We ran DFT-r2SCAN on boron arsenide (BAs) (space group #216) (constant hydrostatic P = 8 GPa, tension ∥ [111], other σ_ij relaxed, σ and ε referenced to the state under P alone) and found that its bond distance r_B–As (bond with the largest elongation, ε_tensile = 0%) is 2.037 angstrom, its bond distance r_B–As (bond with the largest elongation, ε_tensile = 1%) is 2.052 angstrom, its bond distance r_B–As (bond with the largest elongation, ε_tensile = 2.5%) is 2.075 angstrom, its bond distance r_B–As (bond with the largest elongation, ε_tensile = 5%) is 2.117 angstrom, its bond distance r_B–As (bond with the largest elongation, ε_tensile = 7.5%) is 2.164 angstrom and its bond distance r_B–As (bond with the largest elongation, ε_tensile = 10%) is 2.217 angstrom.